C$_5$GeSn$_6$ (space group P3m1, no. 156) by DFT-LDA -> a 3.587 Å, lattice parameter c 18.49 Å, calculated density 6.807 g/cm³, nearest-neighbor distance averaged over all atoms 2.205 Å, shortest C nearest-neighbour distance 2.167 Å, maximum first-shell C–neighbour separation r$_{max}$ 2.189 Å
GeSb$_2$SeTe$_3$ (space group R3m, no. 160) by rev-vdW-DF2 -> a 4.224 Å, lattice parameter c 40.43 Å, calculated density 6.203 g/cm³, nearest-neighbor distance averaged over all atoms 2.936 Å, shortest Se nearest-neighbour distance 2.870 Å, maximum first-shell Se–neighbour separation r$_{max}$ 3.129 Å
GeSi$_9$TaW$_4$ (space group I4mm, no. 107), biaxial ε$_∥$ = +0.5%, (001) plane by DFT (PBE) -> a 3.266 Å, lattice parameter c 39.85 Å, calculated density 9.702 g/cm³, nearest-neighbor distance averaged over all atoms 2.625 Å, shortest Ta nearest-neighbour distance 2.678 Å, maximum first-shell Ta–neighbour separation r$_{max}$ 2.698 Å
CsLaMoO5 (space group P4/nmm), at 6 GPa by DFT (PBEsol) -> a 5.755 Å, lattice parameter c 7.841 Å, calculated density 5.725 g/cm³, nearest-neighbor distance averaged over all atoms 2.043 Å, shortest Mo nearest-neighbour distance 1.746 Å, maximum first-shell Mo–neighbour separation r$_{max}$ 1.876 Å
C$_7$Mo$_6$W (space group P-6m2, no. 187), under 6 GPa pressure by DFT (PBEsol) -> a 2.874 Å, lattice parameter c 19.58 Å, calculated density 10.00 g/cm³, nearest-neighbor distance averaged over all atoms 2.169 Å, shortest C nearest-neighbour distance 2.168 Å, maximum first-shell C–neighbour separation r$_{max}$ 2.176 Å
ordered Ge$_{0.5}$Si$_{0.5}$O$_2$ (space group I-4, no. 82) by DFT (PBEsol) -> a 4.992 Å, lattice parameter c 7.449 Å, calculated density 2.947 g/cm³, nearest-neighbor distance averaged over all atoms 1.649 Å, shortest Si nearest-neighbour distance 1.631 Å, maximum first-shell Si–neighbour separation r$_{max}$ 1.631 Å
S$_2$SeZn$_3$ (space group P3m1, no. 156), P3m1 site ordering, fraction of unlike pairs = 33% by r2SCAN meta-GGA -> a 3.869 Å, lattice parameter c 19.07 Å, calculated density 4.558 g/cm³, nearest-neighbor distance averaged over all atoms 2.352 Å
wurtzite cadmium sulphide, under 2 GPa pressure by DFT (PBE) -> a 4.148 Å, lattice parameter c 6.753 Å, calculated density 4.768 g/cm³, nearest-neighbor distance averaged over all atoms 2.536 Å, shortest Cd nearest-neighbour distance 2.536 Å, maximum first-shell Cd–neighbour separation r$_{max}$ 2.542 Å [experiment: CdS (P63mc) at ambient pressure: density = 4.8 g/cm³ (Ag-activated scintillator); CdS (hexagonal, P63mc) at ambient pressure: a = 4.137, c = 6.716 Å]